Calculated properties

At the rVV10 level, Ti2CTe2 [I4/mmm, tetragonal] shows a volume per atom of 23.0 Å3/atom. At the DFT-LDA level, GeLuScTiO6 [R3, rhombohedral] shows a volume per atom of 11.9 Å3/atom.